Computed values

Crystal, Symmetry, Method, Remark, Result
intermetallic BaIrZnIn₂, P4/mmm, r2SCAN, -, bulk modulus 72 GPa
intermetallic Y₈IrAg₂, C2/m, r2SCAN, "metallic, and in good metals electrons carry most of the heat", bulk over shear modulus 2.41; longitudinal sound speed 3.80 km/s; transverse sound speed 1.97 km/s; mean sound speed 2.20 km/s; Debye temperature 218 K; minimum lattice thermal conductivity 0.48 W/(m K)
Na6ICl5, C2/m, r2SCAN+rVV10, -, calculated least direct gap 5.03 eV; calculated band gap with spin-orbit coupling 4.83 eV
intermetallic MgZr₂Rh, P4mm, r2SCAN, -, energy of formation -0.42 eV/atom